DFT results

Compound  Space group  Method  Result
BaIr2Si2  I4/mmm  r²SCAN  occupation n_5p per Ba atom 6.0; band center ε_5p − EF of occupied Ba states -13.69 eV; occupation n_5d per Ir atom 8.2; band center ε_5d − EF of occupied Ir states -3.63 eV; occupation n_3p per Si atom 3.0; band center ε_3p − EF of occupied Si states -3.87 eV
N2PU2  P-3m1  r²SCAN  occupation n_6d per U atom 2.1; band center ε_6d − EF of occupied U states -3.91 eV; occupation n_5f per U atom 2.7; band center ε_5f − EF of occupied U states -1.37 eV; occupation n_3p per P atom 3.4; band center ε_3p − EF of occupied P states -2.43 eV
Ag3C6K2N6Na  P-31m  r²SCAN  occupation n_2p per N atom 3.6; centre of gravity of the occupied N 2p states with respect to the top of the valence band -3.09 eV
C9Fe4La7  C2/m  r²SCAN  occupation n_5d per La atom 2.0; band center ε_5d − EF of occupied La states -2.74 eV; occupation n_4f per La atom 0.2; band center ε_4f − EF of occupied La states -2.13 eV; occupation n_3d per Fe atom 6.7; band center ε_3d − EF of occupied Fe states -2.62 eV
GaTeZr  P4/nmm  r²SCAN  occupation n_5s per Te atom 1.7; band center ε_5s − EF of occupied Te states -11.85 eV; occupation n_5p per Te atom 4.3; band center ε_5p − EF of occupied Te states -3.56 eV
GaLa3Se6  Cmc21  r2SCAN+rVV10  occupation n_4p per Se atom 4.6; centre of gravity of the occupied Se 4p states with respect to the top of the valence band -1.71 eV
AlFe2Ti  P4/mmm  r²SCAN  occupation n_3d per Fe atom 6.9; band center ε_3d − EF of occupied Fe states -2.40 eV; occupation n_3d per Ti atom 2.9; band center ε_3d − EF of occupied Ti states -2.03 eV; occupation n_3p per Al atom 2.5; band center ε_3p − EF of occupied Al states -3.70 eV
Ni2ZrIn  Pmma  r²SCAN  occupation n_3d per Ni atom 8.8; band center ε_3d − EF of occupied Ni states -2.19 eV; occupation n_4d per Zr atom 3.1; band center ε_4d − EF of occupied Zr states -2.51 eV; occupation n_5s per In atom 1.1; band center ε_5s − EF of occupied In states -6.48 eV
Ir2Nb3Pd  P4/mmm  r²SCAN  occupation n_4d per Nb atom 4.2; band center ε_4d − EF of occupied Nb states -2.54 eV; occupation n_5d per Ir atom 7.8; band center ε_5d − EF of occupied Ir states -3.28 eV; occupation n_4d per Pd atom 9.2; band center ε_4d − EF of occupied Pd states -3.68 eV
Mn2Ta3V  P4/mmm  r²SCAN  occupation n_5d per Ta atom 4.0; band center ε_5d − EF of occupied Ta states -2.45 eV; occupation n_3d per V atom 3.9; band center ε_3d − EF of occupied V states -1.46 eV; occupation n_3d per Mn atom 6.0; band center ε_3d − EF of occupied Mn states -1.81 eV
La2Pd4AuSb3  P-4m2  r²SCAN  occupation n_5d per Au atom 9.7; band center ε_5d − EF of occupied Au states -4.46 eV; occupation n_5s per Sb atom 1.5; band center ε_5s − EF of occupied Sb states -10.04 eV; occupation n_5p per Sb atom 3.5; band center ε_5p − EF of occupied Sb states -3.42 eV
Au2Ba6PPt  R3  r²SCAN  occupation n_3p per P atom 5.0; band center ε_3p − EF of occupied P states -1.72 eV
Sr2Ag2Au4Al  I4/mmm  r²SCAN  occupation n_4d per Ag atom 9.9; band center ε_4d − EF of occupied Ag states -5.06 eV; occupation n_5d per Au atom 9.8; band center ε_5d − EF of occupied Au states -4.68 eV; occupation n_3p per Al atom 2.7; band center ε_3p − EF of occupied Al states -3.25 eV
Al2CCoTa3  Fd-3m  r²SCAN  occupation n_5d per Ta atom 4.0; band center ε_5d − EF of occupied Ta states -3.07 eV; occupation n_3d per Co atom 8.0; band center ε_3d − EF of occupied Co states -1.87 eV; occupation n_3p per Al atom 2.5; band center ε_3p − EF of occupied Al states -3.60 eV
Au8Ga2Si  C2/m  r²SCAN  occupation n_5d per Au atom 9.7; band center ε_5d − EF of occupied Au states -4.85 eV; occupation n_4s per Ga atom 1.4; band center ε_4s − EF of occupied Ga states -6.60 eV; occupation n_4p per Ga atom 2.3; band center ε_4p − EF of occupied Ga states -4.28 eV
Al2NiO6Te  C2/c  r2SCAN+U  occupation n_5p per Te atom 1.8; centre of gravity of the occupied Te 5p states with respect to the top of the valence band -5.06 eV; occupation n_2p per O atom 5.2; centre of gravity of the occupied O 2p states with respect to the top of the valence band -3.26 eV